[r²SCAN with independent particles and HSE06's gap] Li12B2P3O4(PO4)3 (P21): spread of the onset of absorption between polarisations = 1.51 eV, electronic permittivity by independent particles = 3.39, limiting solar efficiency of a film 500 nm thick = 7.4 %, absorption coefficient at 589 nm = 0.00 per μm
[r²SCANh] NaAu3Ga4S8 (C2): calculated least direct gap = 1.97 eV, calculated band gap with spin-orbit coupling = 1.84 eV, density = 5.04 g/cm³, energy above competing phases = 33 meV/atom